{"compound": "NbHfNO3", "space_group": "No. 4", "system": "(100) surface, 14.9 Å slab", "method": "GGA-PBEsol", "surface energy γ [J m⁻²]": 1.37}
{"compound": "Pd3Pt2", "space_group": "No. 71", "system": "(001) surface, 20.9 Å slab", "method": "GGA-PBE", "surface energy γ [J m⁻²]": 1.63}
{"compound": "Zn3S2Se", "space_group": "No. 44", "system": "(100) surface, 5.8 Å slab", "method": "GGA-PBEsol", "surface energy γ [J m⁻²]": 0.52}
{"compound": "Bi2In2Ni3", "space_group": "No. 12", "system": "(001) surface, 5.1 Å slab", "method": "r2SCAN meta-GGA", "surface energy γ [J m⁻²]": 0.41}
{"compound": "ThBi2", "space_group": "P4/nmm", "system": "(100) surface, 9.0 Å film", "method": "PET-OMat-S (machine-learned potential)", "surface energy γ [J m⁻²]": 0.77}
{"compound": "CuPtO2", "space_group": "No. 53", "system": "(110) surface, 8.2 Å slab", "method": "r2SCAN meta-GGA", "remark": "doubtful: it includes the strain energy of another functional's geometry", "surface energy γ [J m⁻²]": 1.46}
{"compound": "TaHfC2", "space_group": "No. 123", "system": "(110) surface, 4.5 Å slab", "method": "PET-OMat-S (machine-learned potential)", "surface energy γ [J m⁻²]": 1.60}
{"compound": "δ-Ni2Al3", "space_group": "P-3m1", "system": "(10-10) surface, 10.5 Å film", "method": "vdW-DF-C09", "remark": "doubtful: it includes the strain energy of another functional's geometry", "surface energy γ [J m⁻²]": 2.68}